{"compound": "Y3LaO6", "space_group": "Cm", "method": "PET-MAD-S 1.6 (machine-learned potential)", "elastic Debye temperature θ_D [K]": 380.5}
{"compound": "Hg3ZnTe4", "space_group": "R3m", "system": "(11-20) surface, 9.1 Å film", "method": "r²SCAN", "E_vac − E_VBM [eV]": 5.2}
{"compound": "Ba2CdAsBi(100)", "space_group": "Cmc2_1", "system": "9.4 Å film", "method": "BLYP", "electron affinity (EA) [eV]": 2.7}
{"compound": "ordered Sr0.5Ca0.5AgAs(11-20)", "space_group": "P-3m1", "system": "4.5 Å film", "method": "r²SCAN", "E_vac − E_VBM [eV]": 3.6}
{"compound": "ordered Sr2PCl0.5Br0.5", "space_group": "P2/m", "method": "TASK", "theoretical widest gap in the density of states around E_F [eV]": 2.711, "theoretical HOMO-LUMO energy gap ΔE_HL [eV]": 2.711}
{"compound": "ordered In0.25Ga0.75P0.25As0.75(010)", "space_group": "P1", "system": "8.1 Å film", "method": "LDA", "electron affinity (EA) [eV]": 4.2}
{"compound": "Sn8PtNi7", "space_group": "P-3m1", "method": "r²SCAN", "mean atomic volume [Å^3/atom]": 17}
{"compound": "VNbSb4(010)", "space_group": "Cm", "system": "3.6 Å film", "method": "HISS", "magnetic moment [μB/atom]": 0.3}
{"compound": "HfTiPt2Se8", "space_group": "P2/m", "system": "neutral Se vacancy (site 2 of 4), 24-atom cell", "method": "rev-vdW-DF2", "D(E) averaged from about 0.4 eV below to about 0.4 eV above E_F [states/eV per atom]": 0.352}
{"compound": "Pt4ScMgSi2", "space_group": "Amm2", "system": "Cu_Pt defect (site 2 of 2), 1 in 12", "method": "HSE06", "substitution energy E_sub [eV]": 1.4}
{"compound": "MnTlCs2Cl6", "space_group": "Fm-3m", "system": "V_Mn (q = 0) defect, 40-atom cell", "method": "HSE12s", "cell spin magnetic moment [μ_B]": 15, "largest local magnetic moment (spin contribution) [μ_B]": 4.559}
{"compound": "AuGaTe3", "space_group": "P-1", "system": "(010) surface, 12.8 Å film", "method": "HSE06", "theoretical band gap [eV]": 0.4}
{"compound": "ordered Li2BeSn0.25Ge0.75", "space_group": "P-43m", "method": "rSCAN", "theoretical band gap [eV]": 0.3}
{"compound": "Zn3SeTe2(010)", "space_group": "Cc", "system": "6.3 Å film", "method": "HSE06", "E_vac − E_VBM [eV]": 5.8}
{"compound": "Rh2Sb(100)", "space_group": "Pnma", "system": "5.7 Å film", "method": "r²SCAN", "work function [eV]": 4.7}
{"compound": "LiSc2BiO6", "space_group": "R3", "method": "HSE06", "ΔE_f [eV per atom]": -2.4}
{"compound": "Cu2GeSTe2", "space_group": "Imm2", "method": "GGA-PBEsol", "minimum optical phonon frequency ω_min at the Γ point (imaginary modes negative) [cm-1]": 50.64}
{"compound": "ordered Mg0.4Cd0.4Hg0.2S(010)", "space_group": "Cm", "system": "4.1 Å film", "method": "MACE-MPA-0 (machine-learned potential)", "surface energy σ [J/m^2]": 0.3}
{"compound": "FeGeOSe", "space_group": "Pca2_1", "method": "vdW-DF-cx", "remark": "not the ground state; doubtful: it includes the strain energy of another functional's geometry", "ΔE_f [eV per atom]": -0.6}
{"compound": "delafossite YCuO2", "space_group": "R-3m", "system": "Si substituting for O, 1 in 14", "method": "GGA-PBEsol", "cell spin magnetic moment [μ_B]": 2, "largest local magnetic moment (spin contribution) [μ_B]": 0.322}
{"compound": "Ag2Pt3", "space_group": "P1", "system": "Mg_Ag defect (site 3 of 4), 1 in 12", "method": "r²SCAN", "a-axis length [Å]": 4.892, "lattice parameter b [Å]": 4.886, "unit-cell parameter c [Å]": 7.449, "average distance from the dopant site to its 12 nearest neighbors [Å]": 2.807, "ΔV_atom/V_atom [%]": -0.285}
{"compound": "Cd2Pb3Sn3S8", "space_group": "Pmm2", "method": "GGA-PBEsol", "ΔE_f [eV per atom]": -0.5}
{"compound": "K2NbCl6 (potassium hexachloroniobate(IV))", "space_group": "P-3m1", "system": "(0001) face, 11.3 Å film", "method": "r²SCAN", "⟨d_NN⟩ [Å]": 2.619, "geometric slab thickness excluding atomic radii [Å]": 8.599, "separation of the closest pair of atoms [Å]": 2.405}
{"compound": "ordered In0.75Ga0.25Te0.25Se0.75", "space_group": "Cm", "system": "S_Te defect (next to 3 In), 1 in 6", "method": "LDA", "remark": "doubtful: it includes the strain energy of another functional's geometry", "substitution energy E_sub [eV]": -1.0}